Calculated properties

•C≡Si3 defect near the interface of SiO2 on polar-face 4H-SiC in model 4, 4H-SiC(000-1) C-face/SiO2, interface no. 2, 1.0 Å on the semiconductor side
functional: HSE06
remark: one site in one model; one charge is only metastable; this method failed its lab check
trap energy ET − EV for the +1/0 transition, with EV of 4H-SiC: -0.20 eV
ε(+1/0) relative to the conduction band minimum of 4H-SiC, measured downward: 3.33 eV
defect level (+1/0) above EV of a-SiO2: 2.29 eV
CTL (+1/0) depth below the a-SiO2 CBM: 5.18 eV